With DFT-r2SCAN, we obtain for monoclinic Ca2La3Ge5 [C2/m] a formation energy of -0.86 eV/atom.

Calculations on monoclinic CoGaAl2 [Cm] with DFT-r2SCAN yield a volume of 14.3 Å³/atom.

Calculations on tetragonal Tl2Ba2GeSe5 [I4/mcm] with DFT-r2SCAN yield a volume of 30.8 Å³/atom.

Calculations on monoclinic NiFeHfO5 [P2_1/c] with r2SCAN+U+rVV10 yield a calculated band gap of 0.21 eV.

Calculations on orthorhombic TaRuAs(112) [Pnma] with DFT-r2SCAN yield a surface energy of 1.60 J/m2.

Calculations on rhombohedral CuCr4VOS7(01-15) [R3m] with DFT-r2SCAN (remark: may be polar) yield a surface energy of 0.99 J/m2.

With DFT-r2SCAN, we obtain for SrLaCrRuO6 [P2/c] a density of 6.61 g/cm³ and a cohesive energy of 5.86 eV/atom.

With r2SCAN+D4, we obtain for tetragonal S4O12 [P-42_1c] a formation energy of -1.15 eV/atom. In the lab, SO3 (β, P21/c) shows a formation enthalpy of -449.6 kJ/mol (single crystal, 298 K).